DFT results

formula  case  theory  remark  result
Cu in place of one Ir atom 2.2 Å below the stepped Ir(211) surface  -  rev-vdW-DF2  -  height of Cu above the clean surface's top atoms -2.33 Å; displacement of Cu from the lattice site 0.08 Å; distance from Cu to the nearest Ir 2.63 Å; Bader charge of Cu 0.35 e; largest displacement of a host atom 0.07 Å
one Cu atom filling a single Si vacancy 5.4 Å beneath the Sc-terminated (010) facet of ScSi  axes c < a < b  rev-vdW-DF2  run without spin, though it may be magnetic  height of Cu above the clean surface's top atoms -5.44 Å; displacement of Cu from the lattice site 0.06 Å; distance from Cu to the nearest Si 2.37 Å; distance from Cu to the nearest Sc 2.75 Å; Bader charge of Cu -1.31 e; largest displacement of a host atom 0.04 Å
Cu substituting for one Al atom at a depth of 5.8 Å in Al-terminated RuAl(100)  -  rev-vdW-DF2  -  height of Cu above the clean surface's top atoms -5.80 Å; displacement of Cu from the lattice site 0.00 Å; distance from Cu to the nearest Ru 2.57 Å; distance from Cu to the nearest Al 2.96 Å; Bader charge of Cu 0.05 e; largest displacement of a host atom 0.03 Å
Cu in place of one W atom in the top plane of the W(110) surface  -  rev-vdW-DF2  -  height of Cu above the clean surface's top atoms -0.02 Å; displacement of Cu from the lattice site 0.02 Å; distance from Cu to the nearest W 2.69 Å; Bader charge of Cu -0.30 e; largest displacement of a host atom 0.05 Å